Simulation summary

α-cristobalite SiO2(101) with single silanols (one OH per surface Si) at 4.9 per nm², reaction O-SiMe2(NMe2)* + N2H4 → O-SiMe2(NHNH2)* + HNMe2 (co-reactant's ligand exchange; following O-H* + SiMe2(NMe2)2 → O-SiMe2(NMe2)* + HNMe2; the grafted Si is bonded to one O of the surface), surface cell area 1.63 nm²; RPBE//r²SCAN+rVV10 (remark: r2SCAN+rVV10 missed its lab check on barriers; a higher saddle may lie on the way); activation energy from the adsorbed state: 1.56 eV; ΔE‡ measured from the infinitely separated reactants: 1.21 eV; activation energy of the reverse reaction starting from the adsorbed products: 1.10 eV
2×1-reconstructed Si(001) with all other surface sites terminated by H, reaction AlCl3(g) → AlCl2* + Cl* (dissociative adsorption) at the two atoms of one dimer (bare Si and bare Si), 2.36 nm² surface cell; HSE06-D3(BJ)//r²SCAN+rVV10 with a ωB97M-V cluster correction (remark: r2SCAN+rVV10 missed its lab check on barriers; the saddle may be that of another motion); activation energy from the adsorbed state: 0.17 eV; energy of the activated complex with the isolated reactants taken as zero: -2.22 eV; Ea,rev: 0.02 eV
Si0.5Ge0.5(100)-(2×1) slab with every dimer atom bonded to a single H, etch step (*Si)2GeF2 + HF(g) → (*Si)GeF3 + *SiH (HF breaking the Ge-Si back bond; once the site has reacted with 1 HF), starting geometry around one Ge atom: Ge-F bonds of 1.74 and 1.76 Å, Ge-Si bonds of 2.39 and 2.39 Å, in a cell of 1.22 nm²; ωB97M-V//r²SCAN+rVV10 (remark: r2SCAN+rVV10 missed its lab check on barriers; one random arrangement of the alloy); activation energy from the adsorbed state: 2.21 eV; relative energy of the transition state, with the separated reactants as zero: 1.78 eV; reverse reaction barrier: 2.12 eV
bare Co(0001), reaction MoF6 → MoF5* + F*, 0.84 nm² cell; optB88-vdW//r²SCAN+rVV10 (remark: r2SCAN+rVV10 missed its lab check on barriers); activation barrier from the adsorbed state: 0.72 eV; transition-state level, with the zero of energy at the separated reactants: -0.71 eV